Calculations on Ti2VO4(100) (space group #43) (9.5 Å slab) with DFT-PBEsol yield a net spin moment of 0.23 μ_B/atom.

Calculations on neutral Li at an interstitial site (Li_i) in Cs3CoCl5 (space group #140) (36-atom supercell) with DFT-r2SCAN yield a cell spin magnetic moment of 11 μB and a largest atomic spin magnetic moment of 2.512 μB.

With r²SCAN+D3(BJ)-ATM, we obtain for Zr3NbCu2(110) (space group #123) (9.3 Å slab) a vacuum work function of 3.88 eV.

With DFT-r2SCAN, we obtain for ordered ScTe0.5Se0.5(11-20) (space group #166) (13.8 Å slab) a density of states within about 0.2 eV of the Fermi energy of 0.613 states/eV per atom.

With SCAN+rVV10, we obtain for Zr at the Nb position (Zr_Nb) (site 2 of 2) in Ti3Nb2Al2C3 (space group #160) (x_Zr = 25%) a density of states within about 0.4 eV of the Fermi energy of 0.333 states/eV per atom.

With DFT-PBEsol, we obtain for Zr3Fe(110) (space group #123) (6.8 Å slab) (remark: doubtful) a net spin moment of 0.09 μ_B/atom.

With DFT-PBEsol, we obtain for the neutral Sc self-interstitial (Sc_i) in Sc4SbTe3 (space group #139) (32-atom supercell) a density of states within about 0.4 eV of the Fermi energy of 0.748 states/eV per atom.

Calculations on Fe2CrMn (space group #71) with PET-OMat-S (machine-learned potential) yield an elastic tensor component C44 of 111.7 GPa, a polycrystalline Poisson's ratio ν (Hill average) of 0.291, an aggregate compressional wave velocity VP of 5.567 km/s, an aggregate shear-wave velocity VS of 3.021 km/s and a Debye temperature from elastic wave velocities of 447.6 K.

Calculations on Ba2Pd4AuSn3 (space group P-4m2) with DFT-PBEsol (remark: doubtful: it relaxed to a cell whose proportions differ from the given one's by over 8%) yield a density of states within about 0.4 eV of the Fermi energy of 0.536 states/eV per atom.

With r²SCAN+D3(BJ), we obtain for ordered Al0.75Ga0.25Se0.5S0.5 (space group #8) a hole effective mass (harmonic mean over directions) of 0.497 mₑ.

Calculations on LaIrIn4(001) (space group #51) (14.9 Å slab) with SOGGA yield a vacuum work function of 3.32 eV.

With DFT-PBEsol, we obtain for the (001) surface of Rh5Pt4 (space group I4/mmm) (5.8 Å film) a vacuum work function of 5.39 eV.

Calculations on Sr2CuNi3Sb4 (space group #21) with optB86b-vdW yield a density of states within about 0.4 eV of the Fermi energy of 0.487 states/eV per atom.

Calculations on Fe3Pt2Ni(101) (space group #123) (10.3 Å slab) with PET-OMat-S (machine-learned potential) yield a surface formation energy of 2.29 J m⁻².

Calculations on CoAgAl (space group #107) with DFT-r2SCAN yield a mean atomic volume of 13.6 Å^3/atom.

Calculations on Ba2Na2SeSF2 (space group #74) with mBJ yield a calculated bandgap energy of 5.00 eV.

Calculations on Ti at the Y position (Ti_Y) (site 1 of 2) in Y3Sc4N7 (space group #166) (sublattice concentration 1/9) with r²SCAN+D3(BJ) yield a ΔE_sub of 0.15 eV.

Calculations on Ba at the Cs position (Ba_Cs) in Cs2NaFeBr6 (space group #139) (sublattice concentration 1/6) with DFT-PBEsol (remark: not the ground state; doubtful: the cell's symmetry or starting geometry may have kept it from a lower structure) yield a calculated largest gap near EF of 0.434 eV and a calculated E_gap (HOMO-LUMO) of 0.000 eV.

With DFT-r2SCAN, we obtain for Ca2CdO3(001) (space group #71) (10.0 Å slab) a VBM depth below vacuum of 3.51 eV.

Calculations on CSi7 (space group C2/m) with DFT-r2SCAN (remark: doubtful: the cells may differ in a second way, such as a distortion that only some of them made, so their differences needn't come from the stated change) yield a unit-cell parameter a of 8.482 Å, a b-axis lattice constant of 4.794 Å and a unit-cell parameter c of 8.308 Å.

With mBEEF, we obtain for a neutral vacant Si site (Va_Si) (next to 1 Ge and 3 Si) in ordered Ge0.25Si0.75 (space group #59) (supercell size: 32 atoms, chemical potential limit: Si-rich) (remark: doubtful: it includes the strain energy of another functional's geometry) an energy of formation of 4.43 eV.

With DFT-r2SCAN, we obtain for SrAgCu2Sb2(10-10) (space group #164) (3.8 Å slab) a surface formation energy of 0.81 J m⁻².

With r²SCAN+D3(BJ)-ATM, we obtain for a neutral Os-on-I antisite (site 4 of 5) in La6OsI10 (space group P-1) (34-atom cell) a cell spin magnetic moment of 1 μB and a largest atomic spin magnetic moment of 0.072 μB.

Calculations on Pb3Sn2SSe4(100) (space group #139) (8.5 Å slab) with DFT-HSE06 (remark: doubtful: it includes the strain energy of another functional's geometry) yield a surface formation energy of 0.18 J m⁻².

With PET-OMat-S (machine-learned potential), we obtain for P substituting for Te (site 1 of 3) in TiPt2Se3Te3 (space group P3m1) (1 in 12) (remark: doubtful: it includes the strain energy of another functional's geometry) a ΔE_sub of 0.61 eV.

Calculations on CoRhF6(11-20) (space group #148) (9.9 Å slab) with DFT-HSE06 yield a net spin moment of 0.50 μ_B/atom.

Calculations on Mg at the Ag position (Mg_Ag) (next to 12 Ag) in PtAg3 (space group #187) (x_Mg = 16.7%) with DFT-HSE06 yield a density of states within about 0.4 eV of the Fermi energy of 0.298 states/eV per atom.

With DFT-r2SCAN, we obtain for Si at the P position (Si_P) (next to 1 Nb and 5 Ta) in ordered Ta0.5Nb0.5P (space group #7) (sublattice concentration 1/16) a unit-cell parameter a of 4.725 Å, a b-axis lattice constant of 9.448 Å, a unit-cell parameter c of 6.173 Å, an average distance from the impurity site to the 6 nearest atoms of 2.568 Å and a volumetric strain based on volume per atom of 0.402 %.

Calculations on WTi3Mo2C6 (space group #12) with vdW-DF3-opt2 (remark: doubtful: it includes the strain energy of another functional's geometry) yield a formation energy per atom of -0.56 eV atom⁻¹.

Calculations on a sheet of ScBiSb2Se6 (space group Cm) (2 layers) with rVV10 yield a cleavage energy of 0.43 J m⁻².

Calculations on Hf at the Nb position (Hf_Nb) (site 2 of 4) in Nb4MoCN4 (space group #156) (sublattice concentration 1/16) with PET-MAD-S 1.6 (machine-learned potential) yield a ΔE_sub of -0.75 eV.

With DFT-r2SCAN, we obtain for the neutral Ba self-interstitial (Ba_i) in BaIrPdO6 (space group #149) (relative to the pure elements, supercell of 27 atoms) an energy of formation of -3.85 eV.